Task: estimate the RPBE//r2SCAN+rVV10 result for an inhibitor layer of CF3COOH (bound by CF3COOH → C2OF3* + O* + ½ H2) on clean W(110) surface (1.48 nm² cell) (remark: r2SCAN+rVV10 missed its lab check on layers' densities and losses; the first product reacted further).
Answer: coverage at saturation, defined by site exhaustion or by further molecules gaining over 2.0 eV less than the first 3.4 molecules per nm²

Task: estimate the HSE06-D3(BJ)//r2SCAN+rVV10 result for an inhibitor layer of 1,3-dimethylimidazol-2-ylidene (bound by IMe + H* → C5H9N2*) on amorphous HfO2 with 6.7 OH/nm² (1.19 nm² cell) (remark: r2SCAN+rVV10 missed its lab check on layers' densities and losses; one more molecule would fit; one patch of a glass that a learned potential made).
Answer: coverage at saturation, defined by site exhaustion or by further molecules gaining over 0.5 eV less than the first 0.8 molecules per nm²

Q: What does rev-vdW-DF2//r2SCAN+rVV10 give for an inhibitor layer of 3-hexyne (bound by hexyne → C6H9* + ½ H2) on clean TiN(100) surface (1.78 nm² cell) (remark: r2SCAN+rVV10 missed its lab check on layers' densities and losses; its electronic state is in doubt)?
A: The coverage at saturation, defined by site exhaustion or by further molecules gaining over 0.5 eV less than the first is 2.8 molecules per nm².

Task: estimate the HSE06-D3(BJ)//r2SCAN+rVV10 result for an inhibitor layer of bis(dimethylamino)dimethylsilane (bound by SiMe2(NMe2)2 + H* → SiC4H12N* + C2H7N) on amorphous SiO2 with 4.1 OH per nm² (1.45 nm² cell) (remark: r2SCAN+rVV10 missed its lab check on layers' densities and losses; one patch of a glass that a learned potential made; the slab has a lower form).
Answer: coverage at saturation, defined by site exhaustion or by further molecules gaining over 0.7 eV less than the first 2.1 molecules per nm²

Task: estimate the rev-vdW-DF2//r2SCAN+rVV10 result for an inhibitor layer of C6H6 (bound by C6H6 → C6H5* + ½ H2) on clean Mo(110) surface (1.54 nm² cell) (remark: r2SCAN+rVV10 missed its lab check on layers' densities and losses).
Answer: coverage at saturation, defined by site exhaustion or by further molecules gaining over 2.0 eV less than the first 2.6 molecules per nm²

Task: estimate the rev-vdW-DF2//r2SCAN+rVV10 result for an inhibitor layer of (diethylamino)trimethylsilane (bound by SiMe3(NEt2) → SiC7H18N* + ½ H2) on clean Cu(111) surface (1.48 nm² cell) (remark: r2SCAN+rVV10 missed its lab check on layers' densities and losses; the full layer is unfavourable at 200 °C and 100 Pa; this layer may not form).
Answer: coverage at saturation, defined by site exhaustion or by further molecules gaining over 0.5 eV less than the first 1.3 molecules per nm²

Task: estimate the HSE06-D3(BJ)//r2SCAN+rVV10 result for an inhibitor layer of (tert-butyl)(dimethylamino)dimethylsilane (bound by SiMe2(tBu)(NMe2) + H* → SiC6H15* + C2H7N) on amorphous Al2O3 with 7.2 OH/nm² (1.11 nm² cell) (remark: r2SCAN+rVV10 missed its lab check on layers' densities and losses; one patch of a glass that a learned potential made; the slab has a lower form; this layer may not form).
Answer: coverage at saturation, defined by site exhaustion or by further molecules gaining over 0.6 eV less than the first 1.8 molecules per nm²

Task: estimate the r2SCAN+rVV10 result for an inhibitor layer of (dimethylamino)trimethylsilane (bound by SiMe3(NMe2) → SiC3H9* + C2H6N*) on Ru(0001), with a quarter layer of O in hcp hollows (2×2) (1.76 nm² cell) (remark: this method missed its lab check on layers' densities and losses).
Answer: coverage at saturation, defined by site exhaustion or by further molecules gaining over 0.7 eV less than the first 1.1 molecules per nm²

Q: What does r2SCAN+rVV10 give for an inhibitor layer of butanethiol (bound by BuSH + NH2* → C4H9S* + NH3) on a-Si3N4 with 4.3 NH2/nm² and 4.3 NH/nm² (1.16 nm² cell) (remark: this method missed its lab check on layers' densities and losses; one patch of a glass that a learned potential made; the slab has a lower form; this layer may not form)?
A: The coverage at saturation, defined by site exhaustion or by further molecules gaining over 0.5 eV less than the first is 2.6 molecules per nm².